Relaxed structures from a DFT study of interstitial O near the interface of orthorhombic Hf0.5Zr0.5O2(100) on amorphous Al2O3

They can include metastable forms and reference structures, such as a clean host or a free molecule. Learned potentials proposed many of the starting structures, and made any amorphous part.

A periodic cell (Al54Hf25O182Zr25, charge +2), relaxed in r2SCAN:
286
Lattice="11.3069 0 0 0.0483 11.343 0 0 0 24.4208" pbc="T T T"
O 7.109 3.961 0.018
O 6.205 1.592 0.075
O 8.61 6.141 0.144
O 3.616 8.189 0.095
O 7.486 8.733 0.125
O 4.494 10.777 0.086
O 1.389 3.419 0.162
O 4.692 4.484 0.21
O 10.07 10.101 0.366
O 9.01 2.192 0.505
O 11.123 6.469 0.508
O 1.819 10.994 0.514
Zr 6.433 11.083 0.916
Zr 4.134 6.388 1.032
Zr 1.909 1.656 1.125
Zr 8.859 4.263 1.124
Zr 11.091 8.344 1.216
Hf 5.538 3.038 1.436
Hf 1.063 5.079 1.396
Hf 3.251 9.733 1.442
Hf 9.873 0.627 1.529
Hf 7.536 7.224 1.489
O 3.788 1.816 1.8
O 8.17 10.953 1.971
O 10.642 4.052 2.069
O 1.546 8.597 2.052
O 5.921 6.175 2.219
O 9.432 7.925 2.408
O 0.407 1.137 2.484
O 7.304 3.408 2.54
O 2.784 5.64 2.509
O 5.089 10.206 2.461
O 6.065 1.211 2.693
O 3.864 7.994 2.716
O 1.626 3.39 2.769
O 8.361 5.673 2.784
O 10.586 10.254 2.832
O 0.363 6.405 3.101
O 7.093 8.534 3.119
O 2.643 10.936 3.115
O 9.389 1.753 3.22
O 4.87 3.937 3.204
Zr 4.35 0.636 3.696
Zr 8.805 9.663 3.684
Zr 11.133 2.898 3.76
Zr 6.587 5.12 3.838
Zr 2.106 7.426 3.761
Hf 7.55 1.834 4.053
Hf 3.062 4.08 4.082
Hf 9.865 6.373 4.053
Hf 5.318 8.649 4.066
Hf 0.798 10.899 4.062
O 3.173 2.016 4.62
O 0.932 8.863 4.635
O 7.698 11.1 4.632
O 9.995 4.345 4.663
O 5.431 6.603 4.693
O 0.143 1.273 5.121
O 2.401 5.813 5.109
O 9.201 8.096 5.092
O 4.682 10.382 5.112
O 6.928 3.521 5.164
O 5.795 1.294 5.381
O 1.294 3.545 5.385
O 8.073 5.839 5.39
O 3.539 8.119 5.356
O 10.334 10.376 5.4
O 8.833 2.015 5.829
O 4.337 4.275 5.848
O 11.106 6.57 5.811
O 6.603 8.832 5.843
O 2.073 11.076 5.826
Zr 1.952 1.778 6.371
Zr 8.719 4.076 6.399
Zr 4.22 6.344 6.367
Zr 10.991 8.636 6.359
Zr 6.503 10.889 6.376
Hf 9.989 0.617 6.688
Hf 5.487 2.859 6.734
Hf 0.923 5.131 6.676
Hf 7.753 7.408 6.72
Hf 3.248 9.694 6.69
O 3.777 1.704 7.312
O 10.555 3.964 7.307
O 6.071 6.272 7.274
O 1.524 8.566 7.267
O 8.313 10.829 7.332
O 0.456 1.097 7.733
O 7.237 3.393 7.733
O 2.698 5.623 7.683
O 9.513 7.954 7.787
O 5.029 10.172 7.781
O 3.868 7.926 7.948
O 1.579 3.36 8.007
O 8.445 5.659 8.014
O 10.681 10.196 7.992
O 6.132 1.118 8.078
O 9.401 1.718 8.502
O 4.896 3.966 8.532
O 0.356 6.264 8.458
O 2.7 10.777 8.504
O 7.166 8.512 8.566
Zr 11.093 2.846 9.042
Zr 6.616 5.143 9.034
Zr 2.072 7.39 8.954
Zr 8.903 9.718 9.039
Zr 4.379 0.562 9.065
Hf 3.036 4.015 9.233
Hf 5.298 8.539 9.279
Hf 0.831 10.839 9.27
Hf 7.613 1.762 9.421
Hf 9.867 6.388 9.354
O 5.278 6.506 9.787
O 3.209 1.986 9.916
O 0.918 8.809 9.897
O 10.12 4.368 10.04
O 7.654 11.017 10.052
O 2.478 5.745 10.205
O 0.227 1.194 10.312
O 7.159 3.53 10.257
O 9.289 8.153 10.464
O 4.848 10.278 10.519
O 8.075 5.881 10.588
O 3.485 8.114 10.61
O 10.338 10.451 10.625
O 1.34 3.501 10.7
O 5.757 1.355 10.836
O 8.913 1.942 11.177
O 11.066 6.609 11.215
O 6.548 8.462 11.216
O 2.17 10.923 11.178
O 4.152 4.085 11.304
Zr 1.919 1.576 11.519
Zr 8.624 4.084 11.642
Zr 3.985 6.328 11.568
Zr 11.123 8.78 11.65
O 5.394 4.747 11.793
Zr 6.507 10.903 11.805
Hf 0.725 5.013 11.898
Hf 8.168 7.346 12.064
O 6.006 7.389 12.077
Hf 3.405 9.559 12.105
Hf 10.059 0.604 12.199
Hf 5.356 2.686 12.443
O 10.425 4.066 12.708
O 2.284 5.95 12.682
O 8.45 10.641 12.722
O 3.409 1.9 12.847
O 1.569 8.55 12.777
O 0.433 1.638 12.929
O 7.228 3.253 13.008
O 8.297 5.663 13.129
O 11.158 10.35 13.125
O 9.788 8.071 13.191
O 5.249 9.778 13.202
O 6.085 0.893 13.316
O 3.886 7.637 13.343
O 1.375 3.886 13.886
Al 5.671 7.956 13.894
O 7.469 8.254 13.858
O 2.912 10.44 13.91
O 9.509 1.886 13.992
Al 11.016 2.938 14
Al 2.123 7.148 14.046
Al 8.718 9.529 14.14
Al 2.864 2.88 14.228
O 4.429 3.721 14.208
Al 1.234 9.937 14.225
Al 8.039 2.712 14.443
O 0.342 6.371 14.5
O 5.925 6.129 14.568
Al 7.694 5.766 14.803
Al 10.255 7.384 14.833
Al 6.425 0.352 14.956
Al 4.497 5.206 15.141
Al 4.197 10 15.086
O 2.788 5.827 15.287
O 1.633 8.435 15.28
O 7.785 10.55 15.304
Al 0.995 4.953 15.417
O 10.07 9.089 15.433
O 7.033 1.845 15.542
O 8.129 4.161 15.461
O 5.257 8.556 15.505
O 2.229 2.187 15.609
O 10.834 3.858 15.621
O 0.793 11.004 15.646
O 8.948 6.634 15.748
O 4.998 0.031 15.854
Al 1.612 0.945 16.564
O 3.221 9.978 16.574
Al 11.027 10.021 16.623
Al 9.411 3.979 16.718
O 4.484 4.935 16.898
Al 6.109 8.165 17.028
Al 2.219 8.651 16.967
Al 8.209 10.307 17.011
Al 7.337 2.013 17.246
O 1.214 5.258 17.217
O 6.666 6.449 17.324
O 9.08 2.333 17.352
O 7.849 8.633 17.351
Al 2.968 5.679 17.486
O 9.802 10.908 17.465
Al 4.317 11.045 17.545
Al 8.574 6.903 17.688
O 3.139 7.403 17.749
O 7.268 0.305 17.753
O 0.42 1.374 17.803
O 0.734 9.2 17.817
O 2.781 0.7 17.88
Al 5.951 4.875 17.896
O 5.35 9.461 17.928
O 6.418 3.222 17.956
O 8.995 5.101 18.004
O 10.356 7.178 18.239
Al 10.067 1.17 18.333
Al 0.252 5.886 18.589
O 5.048 0.303 19.053
Al 1.624 1.13 19.206
O 3.142 5.374 19.292
Al 0.054 8.363 19.309
Al 6.892 0.141 19.472
O 1.25 7.04 19.466
Al 5.017 9.275 19.622
O 1.678 2.89 19.743
O 5.857 4.988 19.653
O 7.983 6.842 19.692
O 10.212 2.186 19.828
O 10.871 4.791 19.78
Al 3.085 7.277 19.762
O 5.016 7.526 19.844
O 3.232 9.242 19.837
O 8.836 0.241 19.922
Al 9.053 5.168 19.956
O 0.524 11.209 19.99
O 9.826 8.931 20.125
Al 3.065 3.911 20.239
O 4.454 2.857 20.303
O 8.112 3.744 20.311
Al 6.314 6.493 20.341
O 6.835 1.652 20.372
Al 0.103 3.268 20.438
Al 6.27 3.405 20.425
O 6.464 10.04 20.357
O 2.74 0.585 20.539
Al 4.417 1.111 20.47
Al 8.612 2.036 20.647
Al 10.254 10.613 20.659
Al 2.053 10.267 20.752
O 0.823 8.96 20.97
Al 8.905 7.728 21.137
O 9.311 6.024 21.56
O 3.047 7.193 21.785
O 2.529 4.32 21.93
O 5.003 0.319 21.969
O 7.744 8.724 22.049
O 0.228 2.797 22.137
O 6.417 6.279 22.072
Al 6.324 10.322 22.105
O 6.202 3.542 22.249
O 8.731 2.086 22.413
O 0.466 6.369 22.428
Al 0.275 8.127 22.407
O 2.78 10.118 22.419
O 10.275 10.594 22.405
O 5.294 8.917 22.535
Al 2.13 5.925 22.628
Al 3.592 8.573 22.79
Al 1.809 3.007 22.917
O 9.87 8.01 22.902
Al 3.641 0.156 23.113
Al 6.58 7.801 23.11
Al 7.244 2.505 23.343
Al 10.054 6.024 23.285
O 2.747 1.626 23.397
Al 10.19 2.489 23.422
Al 6.045 4.993 23.384
Al 8.848 9.605 23.398
O 7.443 10.9 23.37
O 10.034 4.248 23.769
O 0.815 8.958 23.825
Al 0.249 10.698 23.806
O 11.158 1.11 24.221
O 5.915 6.696 24.326
O 2.41 5.849 24.359

A periodic cell (Al54Hf25O182Zr25, charge +2), relaxed in r2SCAN:
286
Lattice="11.3069 0 0 0.0483 11.343 0 0 0 24.4208" pbc="T T T"
O 7.1 3.954 0.022
O 6.191 1.59 0.07
O 8.602 6.131 0.145
O 3.607 8.183 0.101
O 7.49 8.719 0.124
O 4.481 10.776 0.092
O 1.369 3.412 0.154
O 4.684 4.481 0.217
O 10.066 10.093 0.37
O 9.007 2.187 0.517
O 11.115 6.459 0.511
O 1.807 10.988 0.522
Zr 6.423 11.081 0.916
Zr 4.125 6.384 1.038
Zr 1.896 1.652 1.123
Zr 8.853 4.255 1.125
Zr 11.084 8.335 1.216
Hf 5.53 3.031 1.438
Hf 1.055 5.069 1.397
Hf 3.24 9.728 1.447
Hf 9.866 0.616 1.534
Hf 7.531 7.217 1.492
O 3.775 1.812 1.8
O 8.162 10.943 1.971
O 10.632 4.048 2.078
O 1.536 8.586 2.058
O 5.913 6.169 2.225
O 9.426 7.916 2.409
O 0.4 1.13 2.494
O 2.776 5.631 2.515
O 5.08 10.198 2.463
O 7.296 3.401 2.55
O 6.058 1.203 2.684
O 3.855 7.986 2.722
O 1.617 3.382 2.766
O 8.354 5.666 2.789
O 10.578 10.247 2.84
O 0.356 6.394 3.107
O 7.085 8.527 3.121
O 2.632 10.922 3.124
O 9.383 1.741 3.229
O 4.864 3.927 3.209
Zr 4.34 0.63 3.694
Zr 8.796 9.653 3.685
Zr 11.126 2.887 3.763
Zr 6.579 5.114 3.841
Zr 2.095 7.42 3.765
Hf 7.54 1.827 4.053
Hf 3.054 4.069 4.082
Hf 9.861 6.362 4.058
Hf 5.309 8.64 4.069
Hf 0.788 10.893 4.075
O 3.153 2.006 4.618
O 0.926 8.854 4.646
O 7.691 11.094 4.627
O 9.975 4.329 4.67
O 5.427 6.594 4.703
O 0.13 1.27 5.138
O 2.393 5.803 5.122
O 9.196 8.086 5.089
O 4.669 10.372 5.111
O 6.925 3.518 5.187
O 5.781 1.286 5.353
O 1.282 3.541 5.389
O 8.06 5.834 5.397
O 3.528 8.105 5.361
O 10.333 10.368 5.413
O 8.814 2.003 5.844
O 4.327 4.265 5.841
O 11.099 6.552 5.82
O 6.595 8.826 5.845
O 2.056 11.071 5.834
Zr 1.937 1.778 6.378
Zr 8.725 4.07 6.4
Zr 4.202 6.329 6.368
Zr 10.974 8.624 6.37
Zr 6.496 10.884 6.369
Hf 9.972 0.605 6.706
Hf 5.487 2.845 6.723
Hf 0.939 5.122 6.694
Hf 7.746 7.407 6.72
Hf 3.228 9.684 6.687
O 3.778 1.664 7.282
O 10.561 3.956 7.313
O 6.048 6.302 7.301
O 1.502 8.558 7.286
O 8.311 10.791 7.314
O 2.702 5.621 7.716
O 0.448 1.095 7.76
O 7.246 3.385 7.783
O 9.489 7.951 7.775
O 5.014 10.152 7.773
O 3.835 7.906 7.947
O 6.137 1.117 8.021
O 1.602 3.361 8.029
O 8.425 5.652 8.002
O 10.661 10.19 8.021
O 9.39 1.718 8.511
O 4.888 3.927 8.481
O 0.347 6.26 8.462
O 2.681 10.762 8.498
O 7.151 8.513 8.609
Zr 4.377 0.547 9.005
Zr 11.101 2.847 9.038
Zr 6.597 5.12 9.02
Zr 2.053 7.372 8.97
Zr 8.869 9.736 9.073
Hf 3.075 4.007 9.31
Hf 9.85 6.374 9.338
Hf 5.269 8.46 9.267
Hf 0.823 10.822 9.279
Hf 7.585 1.813 9.414
O 5.219 6.404 9.795
O 3.185 1.962 9.887
O 0.917 8.813 9.922
O 10.065 4.348 10.014
O 7.612 11.125 9.964
O 2.405 5.717 10.251
O 0.196 1.174 10.361
O 6.987 3.549 10.383
O 9.328 8.103 10.413
O 4.822 10.226 10.491
O 8.056 5.886 10.583
O 3.472 8.046 10.618
O 10.302 10.451 10.646
O 5.671 1.339 10.722
O 1.309 3.467 10.699
O 8.883 1.977 11.174
O 4.342 4.228 11.242
O 11.068 6.599 11.226
O 6.397 8.219 11.161
O 2.188 10.909 11.178
Zr 1.957 1.561 11.502
Zr 8.624 4.129 11.649
Zr 3.976 6.233 11.582
Zr 11.107 8.777 11.663
Zr 6.392 10.883 11.71
Hf 0.753 5.021 11.882
O 8.091 9.678 11.981
Hf 10.173 0.692 12.131
O 5.994 7.184 12.125
Hf 8.156 7.398 12.054
Hf 3.387 9.496 12.106
Hf 5.354 2.763 12.222
O 10.44 4.09 12.68
O 2.297 5.924 12.715
O 3.461 1.949 12.77
O 1.558 8.526 12.786
O 0.468 1.679 12.939
O 8.592 10.679 12.934
O 7.125 3.369 12.983
O 8.349 5.7 13.117
O 11.228 10.395 13.078
O 6.121 0.884 13.218
O 5.267 9.72 13.168
O 9.792 8.09 13.256
O 3.868 7.625 13.361
O 9.467 1.957 13.917
O 1.384 3.879 13.911
Al 5.641 7.901 13.909
O 2.93 10.425 13.9
Al 10.999 2.982 13.987
O 7.46 8.098 14.004
O 4.434 3.799 14.1
Al 2.13 7.14 14.065
Al 2.908 2.902 14.175
Al 1.245 9.944 14.221
Al 8.693 9.389 14.301
Al 7.974 2.771 14.391
O 0.377 6.361 14.507
O 5.9 6.107 14.552
Al 7.699 5.864 14.774
Al 6.422 0.351 14.879
Al 10.311 7.365 14.868
Al 4.495 5.193 15.145
Al 4.199 9.985 15.089
O 2.792 5.825 15.32
O 1.631 8.442 15.289
O 7.759 10.525 15.333
O 8.086 4.213 15.416
Al 1.012 4.944 15.428
O 7.038 1.833 15.495
O 5.237 8.54 15.511
O 10.088 9.069 15.498
O 2.36 2.132 15.554
O 10.82 3.886 15.604
O 0.803 11.009 15.646
O 5.019 0.018 15.821
O 9.007 6.61 15.781
Al 1.678 0.945 16.53
O 3.224 9.988 16.576
Al 9.371 4.047 16.662
Al 11.047 10.042 16.652
O 4.494 4.927 16.899
Al 6.121 8.175 17.021
Al 2.225 8.657 16.977
Al 8.207 10.333 17.047
Al 7.34 2.018 17.203
O 1.217 5.237 17.229
O 9.084 2.374 17.263
O 6.676 6.464 17.303
O 7.866 8.646 17.355
Al 2.974 5.675 17.481
O 9.814 10.956 17.474
Al 4.343 11.054 17.533
Al 8.582 6.907 17.707
O 7.291 0.337 17.781
O 0.477 1.416 17.75
O 3.133 7.399 17.755
O 0.74 9.2 17.834
O 2.808 0.703 17.875
O 6.431 3.227 17.914
Al 5.974 4.879 17.879
O 5.36 9.466 17.921
O 8.963 5.1 18.01
Al 10.119 1.265 18.204
O 10.365 7.159 18.257
Al 0.259 5.864 18.606
O 5.057 0.307 19.044
Al 1.644 1.12 19.193
O 3.142 5.364 19.291
Al 0.061 8.351 19.324
Al 6.893 0.138 19.502
O 1.25 7.021 19.483
O 5.878 4.987 19.637
Al 5.002 9.267 19.613
O 1.661 2.874 19.744
O 7.977 6.849 19.69
O 10.178 2.134 19.775
O 10.854 4.755 19.771
Al 3.082 7.265 19.768
O 5.008 7.519 19.838
O 3.223 9.233 19.83
Al 9.041 5.152 19.956
O 0.526 11.211 19.977
O 8.745 0.189 20.057
O 9.831 8.927 20.125
Al 3.044 3.904 20.239
O 4.442 2.865 20.302
O 8.113 3.719 20.316
Al 6.31 6.495 20.341
O 6.789 1.662 20.384
Al 0.07 3.221 20.419
Al 6.261 3.413 20.435
O 6.431 10.027 20.36
O 2.755 0.577 20.53
Al 4.436 1.115 20.469
Al 8.583 1.994 20.651
Al 2.052 10.265 20.75
Al 10.239 10.621 20.657
O 0.829 8.954 20.973
Al 8.903 7.727 21.135
O 9.305 6.019 21.553
O 3.047 7.181 21.791
O 2.502 4.309 21.929
O 5.003 0.317 21.976
O 7.74 8.724 22.048
O 0.197 2.765 22.121
O 6.413 6.278 22.072
Al 6.321 10.312 22.107
O 6.185 3.553 22.253
O 8.712 2.082 22.42
O 0.459 6.368 22.43
Al 0.269 8.127 22.409
O 2.777 10.112 22.419
O 10.294 10.582 22.407
Al 2.12 5.917 22.631
O 5.29 8.911 22.55
Al 3.588 8.566 22.795
Al 1.779 2.99 22.907
O 9.864 8.004 22.902
Al 3.637 0.153 23.11
Al 6.579 7.796 23.114
Al 7.221 2.505 23.336
Al 10.048 6.017 23.283
O 2.726 1.615 23.392
Al 10.171 2.476 23.427
Al 6.037 4.997 23.393
Al 8.845 9.6 23.399
O 7.437 10.891 23.379
O 10.028 4.239 23.769
O 0.813 8.947 23.833
Al 0.247 10.69 23.81
O 11.149 1.103 24.227
O 5.907 6.69 24.329
O 2.403 5.841 24.363

A periodic cell (Al54Hf25O182Zr25), relaxed in r2SCAN:
286
Lattice="11.3069 0 0 0.0483 11.343 0 0 0 24.4208" pbc="T T T"
O 7.112 3.964 0.047
O 6.204 1.59 0.083
O 3.617 8.179 0.102
O 7.504 8.707 0.114
O 4.491 10.765 0.087
O 1.388 3.408 0.164
O 4.691 4.481 0.212
O 8.621 6.122 0.151
O 10.079 10.08 0.371
O 8.97 2.175 0.476
O 11.13 6.449 0.509
O 1.823 10.988 0.499
Zr 6.429 11.093 0.936
Zr 4.145 6.388 1.044
Zr 1.92 1.648 1.132
Zr 8.869 4.259 1.142
Zr 11.104 8.322 1.22
Hf 5.549 3.043 1.445
Hf 1.081 5.071 1.41
Hf 9.877 0.621 1.532
Hf 7.547 7.218 1.492
Hf 3.258 9.732 1.452
O 3.797 1.826 1.785
O 8.178 10.95 1.948
O 10.659 4.039 2.056
O 1.554 8.6 2.053
O 5.932 6.168 2.217
O 9.448 7.922 2.404
O 0.418 1.14 2.481
O 2.804 5.643 2.52
O 5.099 10.213 2.454
O 7.318 3.415 2.551
O 6.076 1.219 2.683
O 3.874 8.002 2.717
O 1.639 3.402 2.774
O 8.375 5.677 2.785
O 10.585 10.273 2.839
O 0.385 6.411 3.087
O 7.106 8.547 3.087
O 2.651 10.955 3.094
O 9.402 1.77 3.196
O 4.885 3.938 3.206
Zr 4.359 0.655 3.705
Zr 8.813 9.667 3.693
Zr 11.155 2.902 3.77
Zr 2.127 7.438 3.778
Zr 6.596 5.139 3.856
Hf 7.566 1.859 4.054
Hf 3.081 4.098 4.102
Hf 9.891 6.381 4.058
Hf 5.34 8.67 4.069
Hf 0.813 10.912 4.077
O 3.179 2.036 4.602
O 10.01 4.351 4.641
O 0.964 8.874 4.631
O 7.73 11.134 4.591
O 5.454 6.63 4.684
O 0.156 1.292 5.115
O 2.425 5.839 5.125
O 9.233 8.108 5.075
O 4.698 10.405 5.085
O 6.952 3.546 5.176
O 5.811 1.324 5.344
O 1.321 3.568 5.4
O 8.106 5.847 5.371
O 3.568 8.142 5.367
O 10.384 10.384 5.408
O 8.857 2.04 5.806
O 4.364 4.315 5.824
O 11.143 6.577 5.798
O 6.647 8.866 5.772
O 2.099 11.101 5.806
Zr 1.967 1.804 6.394
Zr 8.768 4.104 6.4
Zr 4.247 6.388 6.4
Zr 11.029 8.644 6.383
Zr 6.53 10.923 6.362
Hf 9.996 0.633 6.696
Hf 5.513 2.898 6.723
Hf 0.99 5.167 6.717
Hf 7.785 7.443 6.692
Hf 3.269 9.719 6.716
O 6.1 6.289 7.244
O 3.803 1.75 7.259
O 10.605 4.016 7.281
O 1.554 8.584 7.285
O 8.353 10.823 7.257
O 0.468 1.131 7.725
O 7.281 3.438 7.75
O 2.761 5.677 7.716
O 9.548 7.962 7.746
O 5.057 10.228 7.716
O 6.179 1.176 7.995
O 8.472 5.695 7.986
O 3.925 7.979 7.995
O 10.683 10.21 8.009
O 1.636 3.414 8.051
O 9.426 1.805 8.448
O 7.192 8.548 8.42
O 4.924 4.005 8.481
O 0.4 6.305 8.453
O 2.684 10.843 8.463
Zr 4.414 0.607 9.01
Zr 11.126 2.899 9.033
Zr 6.651 5.195 9.017
Zr 2.147 7.404 9.007
Zr 8.883 9.71 9.043
Hf 0.831 10.864 9.28
Hf 7.629 1.919 9.365
Hf 3.128 4.044 9.36
Hf 9.905 6.394 9.353
Hf 5.415 8.623 9.369
O 5.416 6.574 9.845
O 3.214 2.001 9.922
O 0.994 8.85 9.948
O 7.767 11.22 9.854
O 10.058 4.369 9.979
O 0.189 1.236 10.301
O 7.06 3.63 10.337
O 2.473 5.76 10.256
O 4.788 10.364 10.317
O 9.339 8.124 10.4
O 8.089 5.919 10.565
O 3.555 8.081 10.649
O 10.323 10.458 10.612
O 5.778 1.409 10.666
O 1.325 3.53 10.727
O 6.855 8.946 10.992
O 8.863 1.992 11.167
O 4.387 4.254 11.234
O 11.151 6.616 11.186
O 2.076 10.982 11.155
Zr 1.886 1.637 11.513
Zr 4.159 6.311 11.643
Zr 11.043 8.771 11.642
Zr 6.678 10.974 11.58
Zr 8.644 4.177 11.673
Hf 0.847 5.093 11.931
Hf 7.883 7.44 11.978
Hf 3.185 9.546 12.024
Hf 10.043 0.63 12.176
Hf 5.346 2.738 12.226
O 5.952 6.841 12.388
O 10.492 4.117 12.644
O 5.032 10.167 12.579
O 8.494 10.659 12.703
O 3.435 1.947 12.767
O 2.426 5.95 12.761
O 1.497 8.506 12.811
O 0.412 1.647 12.942
O 7.092 3.446 12.973
O 8.381 5.715 13.116
O 9.678 8.088 13.123
O 11.169 10.362 13.106
O 6.236 0.983 13.18
O 3.896 7.78 13.433
O 9.424 1.961 13.877
O 1.393 3.877 13.91
O 7.406 8.202 13.899
O 5.522 9.942 13.895
O 2.914 10.345 13.949
Al 10.969 2.976 13.952
Al 5.665 7.686 14.041
Al 2.183 7.165 14.085
Al 8.67 9.491 14.111
Al 2.891 2.86 14.202
O 4.42 3.745 14.163
Al 1.211 9.899 14.242
Al 7.86 2.626 14.331
O 0.335 6.357 14.456
Al 10.175 7.314 14.721
Al 6.311 0.211 14.802
Al 7.723 5.65 14.751
O 5.963 5.987 14.813
Al 4.489 5.109 15.232
Al 4.159 9.884 15.206
O 1.637 8.402 15.326
O 7.785 10.521 15.289
O 8.104 4.044 15.411
Al 0.977 4.949 15.408
O 2.794 5.811 15.368
O 10.064 9.01 15.392
O 6.952 1.718 15.481
O 2.29 2.072 15.551
O 10.818 3.844 15.594
O 5.169 8.357 15.646
O 8.937 6.545 15.739
O 0.769 10.949 15.667
O 5.03 11.317 15.932
Al 1.623 0.894 16.552
Al 10.992 9.937 16.607
Al 9.373 3.908 16.67
O 3.184 9.942 16.683
O 4.442 4.836 16.981
Al 2.186 8.604 17.015
Al 8.171 10.263 16.986
Al 6.093 8.091 17.12
Al 7.302 1.929 17.162
O 1.179 5.222 17.225
O 9.057 2.258 17.296
O 7.844 8.576 17.349
Al 2.935 5.642 17.497
O 6.652 6.396 17.462
O 9.782 10.845 17.458
Al 4.32 11.04 17.58
Al 8.562 6.833 17.658
O 7.267 0.256 17.772
O 0.417 1.342 17.785
O 3.105 7.36 17.806
O 0.69 9.147 17.836
O 2.779 0.704 17.896
O 6.443 3.163 17.916
Al 5.943 4.799 17.928
O 9 5.031 17.986
O 5.362 9.433 17.985
Al 10.054 1.129 18.281
O 10.32 7.128 18.264
Al 0.216 5.84 18.594
O 5.044 0.302 19.076
Al 1.608 1.099 19.2
O 3.109 5.34 19.318
Al 11.327 8.315 19.32
Al 6.878 0.113 19.482
O 1.21 6.991 19.491
O 5.839 4.912 19.688
O 7.981 6.783 19.726
Al 5.007 9.224 19.663
O 10.195 2.139 19.791
O 1.665 2.856 19.752
O 10.852 4.749 19.796
Al 3.058 7.233 19.775
O 5.003 7.475 19.869
O 3.223 9.201 19.869
O 8.813 0.196 19.953
Al 9.04 5.131 19.961
O 0.512 11.178 19.991
O 9.81 8.894 20.143
O 8.106 3.706 20.325
Al 3.05 3.878 20.255
Al 6.306 6.434 20.339
O 6.824 1.616 20.403
O 4.439 2.826 20.354
Al 0.079 3.218 20.426
O 6.439 10.023 20.386
O 2.721 0.553 20.545
Al 4.396 1.082 20.491
Al 6.268 3.358 20.487
Al 8.604 1.991 20.638
Al 10.239 10.581 20.66
Al 2.037 10.237 20.756
O 0.81 8.93 20.974
Al 8.896 7.683 21.148
O 9.314 5.984 21.578
O 3.038 7.168 21.8
O 2.517 4.296 21.944
O 4.978 0.299 21.99
O 0.217 2.764 22.13
O 6.406 6.249 22.078
O 7.744 8.692 22.05
Al 6.303 10.32 22.126
O 6.226 3.51 22.293
O 8.745 2.059 22.403
O 0.466 6.345 22.439
Al 0.27 8.102 22.414
O 2.765 10.093 22.426
O 10.278 10.569 22.409
O 5.287 8.896 22.542
Al 2.127 5.9 22.643
Al 3.584 8.553 22.797
Al 1.791 2.985 22.92
O 9.87 7.984 22.911
Al 3.614 0.133 23.127
Al 6.58 7.781 23.105
Al 10.057 5.999 23.294
O 2.732 1.61 23.393
Al 7.299 2.487 23.396
Al 10.187 2.469 23.418
Al 6.048 4.974 23.4
Al 8.843 9.58 23.404
O 7.44 10.882 23.376
O 10.034 4.223 23.772
O 0.818 8.937 23.826
Al 0.246 10.678 23.81
O 11.146 1.096 24.225
O 5.921 6.687 24.331
O 2.417 5.839 24.371
